cubic Rb₂NaHgF₆ in Fm3̄m, No. 225, cadmium replacing mercury (Cd_Hg), 1 out of 4; DFT-HSE06 (remark: doubtful: it includes the strain energy of another functional's geometry); ΔE_sub: -2.66 eV
delafossite YCuO₂ in R3̄m, No. 166, silicon replacing oxygen (Si_O), Si doping level: 6.25%; r2SCAN+rVV10 (remark: doubtful); theoretical largest gap near EF: 0.738 eV [measured: undoped YCuO2 (phase not stated): optical gap 3.5 eV]
LaNiBi in F-43m, (110) surface, 7.0 Å film; DFT-HSE06; ionization energy: 3.58 eV
triclinic MgPb₃Sn₂Te₆ in P1̄, No. 2, bismuth replacing tellurium (Bi_Te) (next to 3 Pb and 3 Sn), 1 out of 18; DFT-HSE06; ΔE_sub: 1.40 eV
monoclinic Al₅As₃PSb in Cm, No. 8; DFT-r2SCAN; ΔEf: -0.55 eV atom⁻¹
rhombohedral KIBr₂ in R3̄m, No. 166, neutral missing bromine atom (v_Br), cell size N_atoms = 28; DFT-HSE06 (remark: doubtful); theoretical largest gap near EF: 1.708 eV
cubic ordered Rb₀.₅K₀.₅Cl in Fm3̄m, No. 225; DFT-HSE06; a: 7.791 Å; ρ_calc: 2.745 g cm⁻³; ⟨dNN⟩: 3.374 Å; closest atom–atom distance: 3.374 Å [measured: Rb0.5K0.5Cl (alloy, rock salt, Fm-3m): density 2.434 g/cm³ (300 K, X-ray density)]
orthorhombic BaMgS₂ in Pnma, No. 62; DFT-PBEsol; bulk modulus: 32 GPa
In7As5Sb2 in Cm, neutral F interstitial, 42-atom cell, from the pure elements; r2SCAN+SOC (remark: doubtful: it includes the strain energy of another functional's geometry); defect formation energy: -2.50 eV
Ag2ZnSiS4 in Pmn21, (010) surface, 13.8 Å film; DFT-r2SCAN; CBM depth below vacuum: 3.43 eV
BeHgS2 in R3m, (11-20) surface, 3.7 Å film; DFT (LDA); theoretical smallest valence-to-conduction band gap at the same k-point: 2.514 eV
rhombohedral SrCa₂Ni₉ in R3̄m, No. 166; DFT-r2SCAN; theoretical band gap Eg: 0.00 eV